Nb₂MoMn (Pmma) / r2SCAN meta-GGA / electrons per atom (filled shells, Nb 4d) 4.2 / band centre from the Fermi level (filled shells, Nb 4d) -2.30 eV / electrons per atom (filled shells, Mo 4d) 5.3 / band centre from the Fermi level (filled shells, Mo 4d) -2.18 eV / electrons per atom (filled shells, Mn 3d) 5.7 / band centre from the Fermi level (filled shells, Mn 3d) -2.20 eV
Rb₂NaHfOF₅ (I4mm) / r2SCAN meta-GGA / formation energy -3.38 eV/atom
Ba₄LaRu₃O₁₂ (C2/m) / r2SCAN meta-GGA / elastic constant (C44) 32.8 GPa / elastic constant (C55) 29.6 GPa / elastic constant (C66) 30.9 GPa / elastic constant (C15) 15.9 GPa / elastic constant (C25) -1.0 GPa / elastic constant (C35) -6.5 GPa
BiScCl6 (C2) / r2SCAN shifted to the HSE06 gap + spin-orbit coupling / onset of direct absorption at 1 per μm 4.19 eV / calculated onset above band gap 0.04 eV / onset of direct absorption at 10 per μm 4.19 eV / direct absorption at 589 nm 0.00 per μm / efficiency of an ideal solar cell 0.5 μm thick by direct absorption 0.0 %
Hf₂AlGe₄ (P-4m2) / r2SCAN meta-GGA / electrons per atom (filled shells, Hf 5d) 3.2 / band centre from the Fermi level (filled shells, Hf 5d) -2.57 eV / electrons per atom (filled shells, Al 3p) 2.1 / band centre from the Fermi level (filled shells, Al 3p) -4.28 eV / electrons per atom (filled shells, Ge 4s) 1.3 / band centre from the Fermi level (filled shells, Ge 4s) -8.73 eV
Hf2Ni2Be15 (R-3m) / r2SCAN meta-GGA / reflectance (450 nm) 48 % / reflectance (550 nm) 56 % / reflectance (633 nm) 61 % / reflectance (650 nm) 61 %
La₃Rh₂Ag₂Ge₄ (Immm) / r2SCAN meta-GGA / volume 21.6 Å³/atom
TlHg₂MnCl₈ (P-1) / r2SCAN+U+rVV10 / net magnetic moment 0.00 μB/atom
YbNb(PO4)2 (C2/m) / r2SCAN meta-GGA / plasma frequency 0.44 eV / rms Fermi velocity 0.33 ×10⁵ m/s / resistivity times mean free path 117 ×10⁻¹⁶ Ω m² / lowest plasma frequency 0.24 eV / highest plasma frequency 0.54 eV / resistivity times mean free path along best axis 79.4 ×10⁻¹⁶ Ω m²
LaScAl (P4/nmm) / r2SCAN meta-GGA / width of hyperbolic range 0.00 eV / mean interband ε2 from 800 to 2500 nm 38
YRhGa₅ (P4/mmm) / r2SCAN meta-GGA / mean Bader basin volume (Y) 14.9 Å³ / mean Bader basin volume (Rh) 19.6 Å³ / mean Bader basin volume (Ga) 18.2 Å³
Cu₄O(SeO₃)₃ (P-1) / r2SCAN meta-GGA / energy above hull 0.0 meV/atom / cohesive energy 3.82 eV/atom / density 4.44 g/cm³